DFT results

dissociation of adsorbed Si2H6 into adsorbed SiH3SiH2 and H on O-precovered Mo(110) (8.0 O atoms per nm²), slab cell with a surface area of 1.12 nm²
functional: rev-vdW-DF2
remark: this method missed its lab check on clean surfaces' barriers; the layer rearranges into a higher form than its reference, and a lower one may exist; an adsorbate has partly split
ETS − E(separately adsorbed products): 0.32 eV

MoBr2(a) → MoBr(a) + Br(a) on Si-terminated t-MoSi2(112) predosed to a coverage of 12.1 O atoms/nm², slab cell with a surface area of 1.24 nm²
functional: optB88-vdW//rev-vdW-DF2
remark: the same calculation in rev-vdW-DF2 missed its lab check on clean surfaces' barriers; the surface itself rearranges; the layer rearranges into a higher form than its reference, and a lower one may exist; the layer has a lower arrangement that the search missed; the saddle has no imaginary mode on a rigid slab; may include a further rebuilding of the surface; the products may have a lower form, or attract
ETS − E(separately adsorbed products): 0.54 eV

decomposition of SiCl2* to SiCl* + Cl* over silicon-terminated C54 TiSi2(111) with additional preadsorbed silicon (17.6 atoms/nm²), slab cell with a surface area of 1.36 nm²
functional: rev-vdW-DF2
remark: this method missed its lab check on clean surfaces' barriers; the surface itself rearranges; the layer rearranges into a lower form than its reference; an adsorbed state may be short-lived; the layer has a lower arrangement that the search missed; the search may have missed a lower arrangement of the layer
ETS − E(separately adsorbed products): 0.75 eV

dissociation of adsorbed ZnCl2 into adsorbed ZnCl and Cl on Zn-precovered Rh(111) (11.9 Zn atoms per nm²), slab cell with a surface area of 1.01 nm²
functional: optB88-vdW//rev-vdW-DF2
remark: the same calculation in rev-vdW-DF2 missed its lab check on clean surfaces' barriers; the surface itself rearranges; the layer rearranges into a higher form than its reference, and a lower one may exist
ETS − E(separately adsorbed products): 0.17 eV